Simulation summary

1. NbW2S4Te2 in Cm, at 4.5 GPa: r2SCAN+D3(BJ) lattice parameter a 15.53 angstrom, lattice parameter b 3.311 angstrom, unit-cell parameter c 7.176 angstrom, D_calc 8.098 g/cc, mean NN distance 2.467 angstrom, minimum first-shell distance around Te 2.678 angstrom
2. BeZn3O4 in I-42m: SevenNet-0 (machine-learned potential) softest optical mode frequency at q = 0 (negative if unstable) 139.7 cm⁻¹
3. Fe2Co in Fd-3m, lattice fixed to that of Fe2Pd: GGA-PBEsol mean NN distance 2.487 angstrom, mean distance d_avg of the 16 nearest atoms from the Co site 2.789 angstrom
4. Mg2Hg3S5 in R-3m: r2SCAN+SOC average volume per atom 19.7 A^3/atom